Computed values

crystal  symmetry  system  method  result  expt.
WAuNi2  I-4m2  -  DFT-LDA  density of states within about 0.2 eV of the Fermi level 0.774 states/eV per atom; mean Fermi velocity 2.676 10⁵ m/s  -
C16 Zr2Ni  I4/mcm  +0.75% uniaxial strain along [110]  r2SCAN meta-GGA  density of states within about 0.2 eV of the Fermi level 0.941 states/eV per atom; energy relative to the unstrained cell 0.095 meV/atom; uniaxial stress, positive in tension 0.163 GPa  -
Pd  Fm-3m  -  DFT (PBEsol)  density of states within about 0.2 eV of the Fermi level 2.200 states/eV per atom; mean Fermi velocity 2.977 10⁵ m/s; Drude plasma energy (mean over directions) 7.488 eV; resistivity times mean free path, ρλ (mean over directions) 4.048 10⁻¹⁶ Ω m²  plasma energy 6.5 eV (crystalline, Drude fit)
NiGaO3  P63/mmc  +0.5% biaxial strain in the (11-20) plane  rev-vdW-DF2  density of states within about 0.2 eV of the Fermi level 0.259 states/eV per atom; spin polarisation near the Fermi level 98.60 %; largest spin moment on one atom 0.750 μB  -
CrB4  Immm  -1.6% uniaxial strain along [100]  MVS  density of states within about 0.2 eV of the Fermi level 0.086 states/eV per atom  -
Mo2TaW2N5  P3m1  -  HSEsol+SOC  density of states within about 0.2 eV of the Fermi level 0.372 states/eV per atom  -
BaCu3O4  Cmmm  +3% uniaxial strain along [001]  DFT-LDA  density of states within about 0.2 eV of the Fermi level 0.402 states/eV per atom; largest spin moment on one atom 0.000 μB  -
ZnNiSb2  P-3m1  on the lattice of AuNiSb2  HSE06 hybrid DFT  density of states within about 0.2 eV of the Fermi level 0.329 states/eV per atom; mean Fermi velocity 7.394 10⁵ m/s  -
OsCu5  Cmmm  -  r2SCAN+rVV10  density of states within about 0.2 eV of the Fermi level 0.648 states/eV per atom  -
Ti4WRu3  I4/mmm  -  WC  density of states within about 0.2 eV of the Fermi level 0.755 states/eV per atom  -
TiNbRu4Al2  Pmm2  -  GAM  density of states within about 0.2 eV of the Fermi level 0.717 states/eV per atom  -
Cu4S3O  I-42m  -  HSE06 hybrid DFT  density of states within about 0.2 eV of the Fermi level 0.332 states/eV per atom  -
BaNiBr6  R-3m  -  DFT (PBEsol)  density of states within about 0.2 eV of the Fermi level 0.359 states/eV per atom; shear modulus (Hill average) 11.56 GPa; Young's modulus (Hill average) 29.94 GPa; elastic constant C11 30.18 GPa; elastic constant C12 14.74 GPa; elastic constant C13 21.24 GPa  -
Li2BaSbP  I4mm  on the lattice of Li2BaAsP  DFT (PBEsol)  density of states within about 0.2 eV of the Fermi level 0.117 states/eV per atom  -
CaMgRh2N2  P4/mmm  -  AM05  density of states within about 0.2 eV of the Fermi level 0.469 states/eV per atom  -
Ta2GaC  R3m  -  AM05  density of states within about 0.2 eV of the Fermi level 0.347 states/eV per atom; mean Fermi velocity 5.513 10⁵ m/s  -